DFT results

| Crystal | Space group | System | Functional | Remark | Calculated band gap [eV] | observed |
|---|---|---|---|---|---|---|
| Pt6GaBi | P4/mmm | - | DFT (LDA) | - | 0.00 | - |
| HfZr3O8 | Pmm2 | - | vdW-DF-cx | - | 4.03 | - |
| SbGaSe2Te | - | sheet | DFT-PBE | doubtful: the gap is so narrow that the bands may be crossed or inverted | 0.07 | - |
| WMoO6 | - | 2D form | DFT-PBE | doubtful: the gap is so narrow that the bands may be crossed or inverted | 0.07 | - |
| Ge5Si3 | P3m1 | - | GW (G₀W₀@PBEsol) | - | 0.80 | - |
| SiSe2 | P3121 | - | GW (G₀W₀@PBEsol) | - | 2.26 | SiSe2 (phase not stated): band gap = 2.4 eV |
| TaZrTi2Si4 | Pm | - | DFT (r2SCAN) | - | 0.00 | - |
| Rb4Cl3Br | Pmmm | - | HSE06@PBE | - | 6.04 | - |
| Sr2ZrSnO6 | I4/m | (110)-plane biaxial strain: -2% | hybrid DFT (HSE06) | - | 6.22 | - |
| Bi3SbSeTe5 | Pm | -1.6% [100] uniaxial strain | PBE0@PBE | - | 1.04 | - |
| MoSSe | - | 2D form, biaxial in-plane strain ε = -1% | PBE0@PBE | - | 2.86 | - |
| LaZnSbS | P4/nmm | (100)-plane biaxial strain: -1.5% | DFT (r2SCAN) | - | 0.00 | - |